First-principles data

CaMoO3 (space group P-1) / r2SCAN meta-GGA / shear modulus: 59 GPa / Young's modulus: 157 GPa
cubic Zr2Ir6B (zirconium iridium boride) (space group Fm-3m) / r2SCAN meta-GGA / shear modulus: 153 GPa / Young's modulus: 391 GPa